- interstitial carbon near the interface between nitrided SiO$_2$ and 4H-SiC(11$\bar{2}$0), d = 0.9 Å from interface 2 into the a-SiO$_2$, bonded to 1 N (charge +2), bonded to 1 H, 1 O and 2 Si (charge -2): TASK (remark: one site in one model; shallow levels aren't counted; the defect moves or rebonds away from this site) stable charge with the Fermi level at the VBM of 4H-SiC 1 e, stable charge with the Fermi level at the CBM of 4H-SiC -1 e